Calculated properties

* Cr-Zn compound CrZn₁₂ (Im3̄, cubic), on the lattice of CrAl12: HSE06 hybrid DFT net magnetic moment μ 0.3 Bohr magnetons per atom
* Zn-Ir-Al compound Zn₅Ir₆Al (Immm, orthorhombic), -1% uniaxial strain along [100]: r2SCAN meta-GGA DOS near EF (about ±0.4 eV) 0.656 states/eV per atom, elastic strain energy 1.212 meV per atom, σ (uniaxial, tension positive) -2.841 GPa
* Y₂TiIrSi₂ (yttrium titanium iridium silicide) (P4̄m2, tetragonal): vdW-DF-cx DOS near EF (about ±0.2 eV) 0.906 states/eV per atom, spin polarisation in the vicinity of the Fermi level -1.23 %, highest spin magnetic moment among all atomic sites 0.289 μB
* Ta-Co-Ti compound TaCo₄Ti₅ (P4/mmm, tetragonal): MS-PBEl (remark: doubtful: the cells may be in different spin or electronic states, so their differences needn't come from the stated change) DOS near EF (about ±0.2 eV) 1.121 states/eV per atom
* MgHgTe₂ (magnesium mercury telluride) (Pmn2₁, orthorhombic), +1.5% uniaxial strain along [010], other dimensions held: vdW-DF2 calculated band gap 0.4 eV
* ScPd2Ni (P4/mmm), spins alternating (001) planes: BEEF-vdW net magnetic moment μ 0.0 Bohr magnetons per atom
* Sr₄SeTe₃ (Cmmm, orthorhombic), +1.2% uniaxial strain along [100]: r2SCAN meta-GGA volume 36 Å3/atom
* BaCrF₆ (barium chromium fluoride) (R3̄m, rhombohedral), spins alternating (0001) planes: DFT-LDA net magnetic moment μ 0.0 Bohr magnetons per atom
* cadmium metastannate (CdSnO₃) (R3̄c, rhombohedral), -1% biaxial strain in the (0001) plane: DD-r²SCANH energy at which optical absorption first reaches 10 per micrometre 4.498 eV, optical reflectance for 589 nm light 10.43 %, RI at 589 nm 1.954, extinction coefficient k at 589 nm 0.000, RI at 193 nm 2.125, extinction coefficient k at 193 nm 0.373
* CoPtNi₆Si₈ (cobalt platinum nickel silicide) (Pm, monoclinic), -2% biaxial strain in the (001) plane: r2SCAN meta-GGA a-axis lattice constant 5.561 Å, cell parameter along the b axis 3.300 Å, c 10.50 Å, crystal density 7.162 g/cm^3, average nearest-neighbor distance 2.267 Å, shortest Ni nearest-neighbour distance 2.247 Å
* MgCd5Se2Te4 (P3m1): rev-vdW-DF2 (remark: doubtful: it includes the strain energy of another functional's geometry) ΔEf -0.5 eV/atom
* Sc2SeTe2 (R3m), +2.4% biaxial strain in the (0001) plane: LAK calculated lowest direct bandgap 1.488 eV